Simulation summary

reaction MoOCl4(g) + 3 SiH4(g) → Mo(s) + 2 SiCl2(g) + SiH3OH(g) + 4 H2(g) / ωB97M-V with measured sublimation enthalpies (remark: this method missed its lab check) / enthalpy change of the reaction at 298 K -2.27 eV
reaction Ru(dmbd)(CO)3(g) + 15 O3(g) → Ru(s) + 9 CO2(g) + 5 H2(g) + 15 O2(g), dmbd: 2,3-dimethylbutadiene / ωB97M-V with measured sublimation enthalpies (remark: this method missed its lab check) / enthalpy change of the reaction at 298 K -59.94 eV
reaction Rh(CH2CHCHCH2)Cp(g) + 1/4 CH3CH2OH(g) → Rh(s) + CpH(g) + CH2CHCHCH2(g) + 1/4 CH2CO(g) / ωB97M(2) with measured sublimation enthalpies (remark: the same calculation in ωB97M-V missed its lab check) / enthalpy change of the reaction at 298 K 0.75 eV
reaction Ir(C2H4)2(acac)(g) + 5/2 H2(g) → Ir(s) + 2 C2H4(g) + 2 CO(g) + 3 CH4(g), acac: acetylacetonate / ωB97M(2) with measured sublimation enthalpies (remark: the same calculation in ωB97M-V missed its lab check) / enthalpy change of the reaction at 298 K -0.49 eV